Task: estimate the SevenNet-l3i5+D3(BJ) (machine-learned potential) result for monoclinic potassium rubidium palladium oxide (K3RbPd2O4) (Cm).
Answer: atomic volume 16.8 Å^3/atom